At the DFT-r2SCAN level, a neutral Ge self-interstitial (Ge_i) in SrRu2GeP [I4mm] (25-atom cell) shows a mean density of states in a window of roughly ±0.4 eV centred on EF of 0.330 states/eV per atom.
At the DFT-r2SCAN level, a vanadium-on-In substitution in Nb3In [Pm-3n] (12.5% V) shows a mean density of states in a window of roughly ±0.4 eV centred on EF of 1.134 states/eV per atom.
At the DFT-r2SCAN level, a Mo-on-Nb substitution (Mo_Nb) (site 3 of 5) in Nb14VSn [P4/mmm] (1 in 28) shows a mean density of states in a window of roughly ±0.4 eV centred on EF of 1.076 states/eV per atom.
At the DFT-HSE06 level, a Re-on-Cu substitution (Re_Cu) in Ba2CuO3 [Immm] (1 in 5) shows a mean density of states in a window of roughly ±0.4 eV centred on EF of 0.059 states/eV per atom, a spin polarization around the Fermi energy of 2.20 %, a net spin magnetisation per cell of 1 μB and a max. atomic spin moment ms of 0.451 μB.
According to DFT-HSE06, NbIr [Pmma] has a mean density of states in a window of roughly ±0.4 eV centred on EF of 0.709 states/eV per atom.
According to DFT-HSE06, TiWCr2N2 [P4mm] has a mean density of states in a window of roughly ±0.4 eV centred on EF of 0.298 states/eV per atom.
At the DFT-r2SCAN level, a neutral Y-on-Cu antisite (Y_Cu) in Y2Ni4CuP3 [P-4m2] (40-atom cell) shows a mean density of states in a window of roughly ±0.4 eV centred on EF of 0.475 states/eV per atom.
At the DFT-r2SCAN level, V3B2 [P4/mbm] shows a mean density of states in a window of roughly ±0.4 eV centred on EF of 0.366 states/eV per atom.
According to r2SCAN+D3(BJ), a S-on-Se substitution (S_Se) (site 1 of 2) in Pd3Se4 [R-3m] (1 in 16) has a mean density of states in a window of roughly ±0.4 eV centred on EF of 0.377 states/eV per atom.
According to DFT-HSE06, a Pt-on-Pd substitution (Pt_Pd) (site 4 of 4) in Sc2Pd9Te [P4/mmm] (5.56% Pt) (remark: doubtful) has a mean density of states in a window of roughly ±0.4 eV centred on EF of 0.352 states/eV per atom.
According to optB88-vdW, In substituting for Sn (next to 3 Au and 3 Cu) in AuCu2Sn3 [P63/mmc] (1 in 18) has a mean density of states in a window of roughly ±0.4 eV centred on EF of 0.326 states/eV per atom.
At the DFT-r2SCAN level, a Sr-on-Ta substitution (Sr_Ta) in Heusler TaCo2Al (1 in 8) shows a mean density of states in a window of roughly ±0.4 eV centred on EF of 0.295 states/eV per atom, a spin polarization around the Fermi energy of 83.45 %, a net spin magnetisation per cell of 13 μB and a max. atomic spin moment ms of 1.107 μB.
At the DFT-PBEsol level, Ru3Ir [P6_3/mmc] shows a mean density of states in a window of roughly ±0.4 eV centred on EF of 0.824 states/eV per atom.
According to optB88-vdW, an Ir-on-Pt substitution (Ir_Pt) in LaPt2PdSi2 [C2/m] (1 in 8) has a mean density of states in a window of roughly ±0.4 eV centred on EF of 0.427 states/eV per atom.
According to SOGGA, a neutral Ta-site vacancy (v_Ta) (site 2 of 3) in Ta4NbV3C8 [Pmm2] (32-atom cell) has a mean density of states in a window of roughly ±0.4 eV centred on EF of 0.355 states/eV per atom.
According to DFT-HSE06, Pd2InO4 [I4_1/a] has a mean density of states in a window of roughly ±0.4 eV centred on EF of 0.109 states/eV per atom.
According to DFT-PBEsol, Pb substituting for Ti (site 3 of 3) in Zr2Ti5N7 [R-3m] (6.67% Pb) has a mean density of states in a window of roughly ±0.4 eV centred on EF of 0.406 states/eV per atom.
According to vdW-DF-cx, Heusler FeCo2Ge has a mean density of states in a window of roughly ±0.4 eV centred on EF of 1.176 states/eV per atom and a max. atomic spin moment ms of 2.785 μB.
According to DFT-HSE06, SrCu3Si2 [P6_3/mmc] has a mean density of states in a window of roughly ±0.4 eV centred on EF of 0.336 states/eV per atom.
At the revTPSS level, a neutral Rh-on-Ga antisite in Mg3RhPd2Ga3 [P-62m] (27-atom cell) shows a mean density of states in a window of roughly ±0.4 eV centred on EF of 0.436 states/eV per atom.
At the optB86b-vdW level, Mg14GaSn [Amm2] shows a mean density of states in a window of roughly ±0.4 eV centred on EF of 0.385 states/eV per atom.
At the WC level, a Lu-on-Ti substitution (Lu_Ti) in L12 TiPt3 [Pm-3m] (1 in 8) (remark: doubtful) shows a mean density of states in a window of roughly ±0.4 eV centred on EF of 0.542 states/eV per atom.
At the DFT-HSE06 level, a neutral Al-site vacancy (V_Al) (4-fold site) in In4Al2N5As [Cm] (36-atom cell) shows a mean density of states in a window of roughly ±0.4 eV centred on EF of 0.111 states/eV per atom.
At the r2SCAN+SOC level, a Nb-on-Ta substitution (Nb_Ta) in TaTi3Si2Ge2 [Pmm2] (1 in 4) shows a mean density of states in a window of roughly ±0.4 eV centred on EF of 0.517 states/eV per atom.
According to mBEEF, an In-on-Sn substitution (In_Sn) in LaIrSn [P31m] (1 in 9) has a mean density of states in a window of roughly ±0.4 eV centred on EF of 0.588 states/eV per atom.
According to DFT-HSE06, a neutral Rh-site vacancy (V_Rh) (site 3 of 3) in Rh5Pt2 [I4/mmm] (35-atom cell) has a mean density of states in a window of roughly ±0.4 eV centred on EF of 0.973 states/eV per atom.
At the DFT-PBEsol level, UMn4P2 [P4_2/mnm] shows a mean density of states in a window of roughly ±0.4 eV centred on EF of 1.508 states/eV per atom.
According to DFT-HSE06, La2CuZn4Ga3 [P-4m2] has a mean density of states in a window of roughly ±0.4 eV centred on EF of 0.377 states/eV per atom.
At the HSEsol level, a Sb-on-Si substitution (Sb_Si) in Zr2Si [I4/mcm] (1 in 8) shows a mean density of states in a window of roughly ±0.4 eV centred on EF of 0.356 states/eV per atom.
According to r2SCAN+SOC, Ta3Ti2V2C7 [R-3m] has a mean density of states in a window of roughly ±0.4 eV centred on EF of 0.342 states/eV per atom.
At the DFT-HSE06 level, a neutral Ga-site vacancy (V_Ga) (next to 2 Ag, 8 Ga and 2 Sn) in AgGa6Sn [P4/mmm] (32-atom cell) shows a mean density of states in a window of roughly ±0.4 eV centred on EF of 0.369 states/eV per atom.
According to DFT-HSE06, a neutral W-site vacancy (v_W) (site 1 of 2) in VW3Cr2B4 [C2] (30-atom cell) has a mean density of states in a window of roughly ±0.4 eV centred on EF of 0.284 states/eV per atom.